{"compound": "Zn-doped polar orthorhombic ZrO2 (Pca2₁) with Zn on 3.12% of cation sites and charge-compensating vacancies on 1.56% of O sites", "system": "(111)-oriented film at -2% biaxial strain, single Zr31ZnO63 special quasirandom structure", "method": "r2SCAN+rVV10", "avg. polar displacement of anions vs. ideal fluorite lattice sites [Å]": 0.287}
{"compound": "Sr-doped polar orthorhombic Hf0.5Zr0.5O2 (Pca2₁) with Sr on 3.12% of cation sites and charge-compensating vacancies on 1.56% of O sites", "system": "(111)-oriented film at 0% biaxial strain, single Zr16Hf15SrO63 special quasirandom structure", "method": "r2SCAN+rVV10", "avg. polar displacement of anions vs. ideal fluorite lattice sites [Å]": 0.280}